Computed values

formula & space group & case & theory & ionization potential [eV] \\
\hline
rhombohedral ordered Cd₀.₅Hg₀.₅S & R3m, rhombohedral & (112̄0) face, 8.4 Å film & GGA-PBEsol & 5.85 \\
anticotunnite Na₂S & - & (010) face, 8.6 Å film & GGA-PBE & 3.98 \\
A-type La₂O₃ & - & (0001) face, 6.0 Å film & HSE06@PBE & 6.68 \\
ilmenite NaNbO₃ & - & (101̄1) face, 17.9 Å film & r²SCAN & 6.84 \\
hexagonal Ca₄Sb₂Se & P6̄m2, hexagonal & (112̄0) face, 12.4 Å film & GGA-PBE & 3.62 \\
WS2 & - & neutral W vacancy in a sheet, 36-atom cell & GGA-PBE & 5.39 \\
Pb2TiSnO6 & Amm2 & (010) surface, 16.0 Å film & LDA & 5.66 \\
orthorhombic ordered Ge₀.₅Si₀.₅O₂ & Pmn2₁, orthorhombic & (100) face, 4.2 Å film & GGA-PBEsol & 7.28 \\